## ZrSrGe2O7 (C2)
DFT-r2SCAN results
conduction-band effective mass: 0.51 m_e

## KNaCa2Br6 (R3)
DFT-HSE06 results
calculated Eg: 5.82 eV

## AcRhTeO6 (P312)
DFT-r2SCAN results
Vzz at the O nucleus: -10.2 ×10²¹ V/m²
EFG asymmetry parameter η at the O site: 0.85
O quadrupolar coupling constant CQ (absolute value): 6.34 MHz
highest NQR transition frequency for O: 1.72 MHz

## Heusler SnMnRu2
DFT-r2SCAN results
Bader volume averaged over Ru sites: 17.2 Å3
Bader volume averaged over Mn sites: 10.5 Å3
Bader volume averaged over Sn sites: 14.9 Å3

## Sr2Ag2Al (C2/m)
DFT-r2SCAN results
λ at the reflectance dip: 550 nm
reflectivity at the dip: 59 %

## K3SmB2O6 (Pnma)
DFT-r2SCAN results
closest B–O contact distance: 1.37 Å
closest Sm–O contact distance: 2.35 Å
closest K–O contact distance: 2.61 Å

## CeLi2S3 (C2/m)
DFT-HSE06 results
calculated direct band gap: 2.39 eV
calculated Eg^SOC: 2.25 eV

## Rb4PaU3S12 (Im-3m)
r²SCAN+rVV10 results
magnetic moment per atom: 0.00 Bohr magnetons per atom

## Na4Sc3CrSe8 (R-3m)
DFT-r2SCAN results
closest Cr–Se contact distance: 2.62 Å
closest Sc–Se contact distance: 2.71 Å
closest Na–Se contact distance: 2.95 Å

## CeKCsBr6 (P-31c)
r²SCAN+rVV10 results
distance to the convex hull: 70 meV atom⁻¹
cohesive energy Ec: 3.54 eV atom⁻¹
theoretical density: 3.42 g cm⁻³

## In7Pt4Ba3 (C2/m)
DFT-r2SCAN results
bulk resistivity times mean free path along the axis where the product is largest: 42.7 ×10⁻¹⁶ Ω m²

## SrBa2PoO6 (R-3)
DFT-r2SCAN results
ab-plane hole mass: 3.7 m_e
effective hole mass along the crystallographic c axis: 3.2 m_e

## VO2F (P1)
r²SCAN shifted to the HSE06 gap results
RI (long-wavelength limit): 2.25
electronic contribution to the dielectric constant: 5.05
index of refraction n for 589 nm light: 2.38
zero-frequency electronic birefringence Δn(0): 0.415
589 nm birefringence: 0.481
Abbe's number: 12

## VSnAgO5 (C2/c)
DFT-r2SCAN results
calculated smallest same-k valence-to-conduction gap with SOC: 1.67 eV

## Fe3Mn3MgP4 (P-6m2)
DFT-r2SCAN results
closest Mn–P contact distance: 2.30 Å
closest Fe–P contact distance: 2.40 Å
closest Mg–P contact distance: 2.73 Å

## GaNa3As2 (Ibam)
r²SCAN+rVV10 results
formation energy from the elements: -0.55 eV atom⁻¹